Computed values

- alpha-aluminum oxide (space group R3̄c), complex of a zirconium atom occupying an aluminum lattice site and a zinc atom occupying an aluminum lattice site (ZrAl–ZnAl), charge +1, spin 1/2, about C1 symmetry, nucleus: Al with 6 O at 1.82 to 2.00 Å, 1.86 Å from the atom with the most spin: HSE06 quadrupole coupling eQVzz/h of ²⁷Al -2.85 MHz, field-gradient asymmetry η 0.65, net spin on the atom (in its Voronoi cell) -0.008 electrons, net s spin on the atom (in its PAW sphere) -0.003 electrons, net p spin on the atom (in its PAW sphere) -0.005 electrons, net d spin on the atom (in its PAW sphere) -0.001 electrons
- wurtzite AlN (space group P63mc), Sc on Al's site next to Ti on Al's site, charge 0, spin 1/2, about Cs symmetry, nucleus: Al with 4 N at 1.88 to 1.91 Å, 3.02 Å from the atom with the most spin: r²SCAN on HSE06 geometries (remark: the sign means little, as η is near 1) quadrupole coupling eQVzz/h of ²⁷Al -2.08 MHz